Calculated properties

compound	system	method	remark	energy barrier for the surface reaction from the adsorbed initial state [eV]
reaction AlH(iPr-amd)* → AlH* + iPr-amd* on Al/Cu-terminated η2-CuAl(001) (axes b < c < a)	iPr-amd: N,N'-diisopropylacetamidinate	r2SCAN+rVV10//rev-vdW-DF2	the same calculation in rev-vdW-DF2 missed its lab check; the barrier may be far too high, as the path may not begin at the reactant's lowest pose	1.09